Simulation summary

Compound	Space group	Theory	Conduction-band effective mass [m₀]
In5BiS9	Cm	rev-vdW-DF2	0.44